Formula, System, Theory, Remark, Result
"hydroxylated α-Al2O3(0001), with 15.3 bridging OH per nm²", "surface O atom (bonded to 2 Al, and to Ga of the adsorbate; accepting an H bond from O; 0.1 Å above the adsorbate-free surface's top heavy atom) beside the adsorbed product of the step O-H* + Ga2Cl6 → O-Ga2Cl5* + HCl, coverage 0.73 per nm²", PBEsol ΔSCF on r2SCAN+rVV10 geometries, "its lab check passed, but had no case like this; the product may have lower forms", binding energy Eb of the oxygen 1s level with respect to the vacuum level of the surface without adsorbates (calibrated to one measured line) 534.33 eV; O 1s chemical shift referenced to the substrate's own O 1s line -0.01 eV
wurtzite InN, "Ta_{In}, charge state +2, free-carrier scattering neglected, defect concentration 1 × 10²⁰ cm⁻³, directionally averaged", HSE06 (partly with r2SCAN force constants) + T-matrix and Boltzmann transport, "the same calculation in r2SCAN missed its lab check on dopants that give free carriers; from a small supercell, whose images affect the defect strongly", LTC at 300 K with the defect modelled solely by its mass difference ΔM 90.9 W m-1 K-1
2H-AlN, "Sc_{Al}-Si_{Al}, charge 0, spin 1/2, about C1 symmetry, nucleus: Al with 4 N at 1.87 to 1.90 Å, 5.29 Å from the atom with the most spin", PBEsol on HSE06 geometries, -, quadrupole coupling constant CQ(²⁷Al) 2.34 MHz; site spin magnetisation (Voronoi-cell integration) 0.008 electrons
β-Si₃N₄(0001) surface with 6.0 NH₂ groups and 6.0 NH groups per nm², "etch step (*N)2(*NH)ZrF + HF(g) + H2O(g) → (*N)2ZrF2···*NH2 + H2O(g) (HF adding across the Zr-N back bond (to *NH), with H2O as the proton's relay; Zr in place of the reacting Si atom; the site also has a dative bond to *NH), lateral cell size: 1.50 nm²", HSE06-D3(BJ)//r2SCAN+rVV10 with a ωB97M-V cluster correction, r2SCAN+rVV10 missed its lab check on barriers; a proton is already shared or passed in the adsorbed state, activation energy relative to the start of the reaction path 0.51 eV